crystal & case & functional & remark & result \\
\hline
bare Si0.5Ge0.5(100), with buckled dimers (p(2×2)) & O atom (bonded to H and C) of intact adsorbed acetylacetone (enol), coverage 0.82 per nm² & r2SCAN ΔSCF on r2SCAN+rVV10 geometries & not checked against measurements; one random arrangement of the alloy & O 1s core-level shift (CLS) vs. O bonded to H and C in gas-phase Hacac -1.68 eV; initial-state part of the O 1s shift (relative to O bonded to H and C in gaseous Hacac) 0.22 eV; final-state (screening) part of the O 1s shift (relative to O bonded to H and C in gaseous Hacac) -1.90 eV \\
Cu in place of one Si atom in the top plane of the Si/Ti-terminated Ti5Si3(0001) surface & - & BEEF-vdW on rescaled rev-vdW-DF2 geometries & the same calculation in rev-vdW-DF2 missed its lab check on pure metals & formation energy of substitutional Cu on the Si site (referenced to the elemental solids) 1.83 eV; segregation energy E$_{seg}$ with respect to the same type of site at a depth of 5.1 Å (negative if this site is favoured) -0.34 eV \\
bilayer of GaSe-type Ga2SeTe (Te-Ga-Ga-Se from the bottom) on ZrSe2 sliding from AbC AccA to AbC BaaB stacking & site letters run upward, cations lowercase and anions uppercase, layers constrained to equal in-plane lattice constants & optB86b-vdW & not checked against measurements; rough, as the gap is nearly or fully closed & change in electrostatic potential difference across the slab (vacuum above minus vacuum below) -22.1 mV; switchable 2D polarisation (half the magnitude of the change in vertical dipole per unit area) 0.098 pC/m \\
polar orthorhombic (Pca21) Hf$_{0.5}$Zr$_{0.5}$O$_2$ with La on 6.25% of the cation sites and Ta on 6.25% of the cation sites & Hf$_{14}$Zr$_{14}$La$_2$Ta$_2$O$_{64}$ SQS (one configuration), (001) film, in-plane strain +2% biaxial, single domain, long axis labelled 1, polarization axis labelled 3 with its sense taken from the fluorite parent & DFT-LDA & not checked against measurements & piezoelectric coefficient e$_{33}$ -2.34 C m⁻²; piezoelectric coefficient e$_{31}$ -2.65 C m⁻²; piezoelectric coefficient e$_{32}$ -1.86 C m⁻²; piezoelectric coefficient e$_{15}$ -0.48 C m⁻²; piezoelectric coefficient e$_{24}$ 0.56 C m⁻² \\
amorphous In-Zn oxide (In:Zn = 2:1) & O atom (neighbours Zn at 1.96 Å (which has 4 O), In at 2.10 Å (6 O), In at 2.22 Å (5 O); 2.36 Å from the defect) at an O vacancy with one H 4.4 Å away (charge -1; as H on metal; the missing O was bonded to 2 In and 2 Zn; the metals nearest to the vacant site are In at 1.8 Å, In at 2.0 Å, Zn at 2.2 Å, Zn at 3.2 Å and In at 3.5 Å) & r2SCAN meta-GGA & not checked against measurements; a learned potential made the glass; the structure isn't a minimum in HSE06; it may ionize in a larger cell; metals trap two of the electrons, and in HSE06 such forms are almost never as stable as charge +1; without the cell's charged background, about 0.2 eV higher per unit of positive charge; with the core hole its sign may differ & O 1s BE shift (initial state only) vs. mean O BE of the defect-free film -0.83 eV; O 1s binding energy shift in the initial-state approximation, relative to the same atom without the defect -0.70 eV \\
magnesium oxide & pair made of a Na atom occupying a Mg lattice site and a Na atom occupying a Mg lattice site, charge state -1, total spin 1/2, approximate point group C2v & r2SCAN on HSE06 geometries & HSE06, which gave the structure, may spread the hole too far & total spin population on the Mg atoms -0.02 electrons; total spin population on the Na atoms 0.00 electrons; total spin population on the O atoms 1.02 electrons \\
free film of θ (C2/m) Al2O3 & with H2O at Δμ = -1.0 eV (relative to the free molecule, 0 K), neglecting all but bulk and surface energies & PBEsol on r2SCAN+rVV10 geometries & the same calculation in r2SCAN+rVV10 missed its lab check; rough under about 2 nm & thickness below which it is more stable than the α (corundum, R-3c) phase (at that phase's density) 0.62 nm \\
gallium nitride & pair made of a B atom occupying a Ga lattice site and a Be atom occupying a Ga lattice site, most stable configuration of each charge state & DD-r2SCAN & the pair may not be bound; not checked against measurements & min eig(P$_{ij}$), elastic dipole tensor, q = -1, E$_F$ − E$_{VBM}$ = 0 (positive for expansion) -27.2 eV; intermediate principal value of the force dipole tensor (elastic dipole, positive for dilation of the crystal) in the -1 charge state, E$_F$ at the valence band top -26.1 eV; maximum eigenvalue of the elastic dipole tensor P$_{ij}$ for q = -1 and E$_F$ = E$_{VBM}$ (positive = expansive) -21.7 eV \\
amorphous Ga-Zn-O with Ga:Zn = 1:2 & O atom (bonded to 1 Ga and 3 Zn; 2.87 Å from the defect) at an O vacancy holding one H (charge +1; as H on metal; the missing O was bonded to 1 Ga and 3 Zn; nearest metals Ga at 1.8 Å, Zn at 2.0 Å, Zn at 2.3 Å, Zn at 3.1 Å and Ga at 3.4 Å) & r2SCAN meta-GGA & not checked against measurements; a learned potential made the glass; includes a lasting rearrangement of the glass; without the cell's charged background, about 0.2 eV higher per unit of positive charge; with the core hole its sign may differ & O 1s BE shift (initial state only) vs. mean O BE of the defect-free film 0.84 eV; O 1s binding energy shift in the initial-state approximation, relative to the same atom without the defect 0.10 eV \\
monoclinic hafnium oxide & pair made of a La atom occupying a Hf lattice site and a Sn atom occupying a Hf lattice site, charge -1, atom: O with 3 Hf at 2.04 to 2.16 Å, 2.7 Å from the defect & HSE06 ΔSCF on r2SCAN geometries & such values missed their lab check & ΔE$_B$(O 1s) relative to the same site in the perfect lattice -0.92 eV; O 1s XPS chemical shift vs. the mean of all oxygen sites in the defect-free crystal -0.66 eV \\
the reaction Ru(dmpd)2* → Ru(CH3C(CH2)CC(CH2)CH3)(dmpd)* + H* on Ru(10-11) & dmpd: 2,4-dimethylpentadienyl & harmonic transition-state theory on optB88-vdW//rev-vdW-DF2 & the same calculation in rev-vdW-DF2 missed its lab check on barriers; close to its periodic image, so may depend on the cell's size; the barrier may be far too high, as the path may not begin at the reactant's lowest pose & log₁₀(k_−1/s⁻¹), reverse step, per site with θ = 1 for each reacting adsorbate, T = 300 °C -23.6 \\
amorphous carbon-doped silicon oxide (SiCOH) with a methyl/Si molar ratio of unity (represented by Si$_{22}$C$_{22}$O$_{33}$H$_{66}$) & reaction Si-O + H2S → Si-SH + H-O of one molecule with one Si-O bond, for one 1.64 Å Si–O bond selected for low transition-state energy, attacked Si coordinated by 3 O and 1 C, leaving O by 2 Si, Si–O–Si angle 127° & r2SCAN on r2SCAN+rVV10 geometries & the same calculation in r2SCAN+rVV10 missed its lab check on reaction energies; the glass is a bond-switching model & product-state energy with the free molecule plus empty glass as the zero of energy (negative = more stable) 0.79 eV \\